DFT results

| formula | symmetry | system | functional | result |
|---|---|---|---|---|
| Ca2Ga2Se2S3 | P-3m1 | electrons | HSE06+SOC | Seebeck coefficient at 900 K (doping 1e+18 per cm³) -445 μV/K; Seebeck coefficient at 900 K (doping 1e+19 per cm³) -251 μV/K; Seebeck coefficient at 900 K (doping 1e+20 per cm³) -81 μV/K |
| potassium tetrachlorogallate (KGaCl4) | Pnna | at 300 K | r2SCAN+rVV10 | cubic forces at classical thermal displacements percent of harmonic 23; four phonon percent of heat carrying phonons scattering 24; tunnelling percent of conductivity 45 |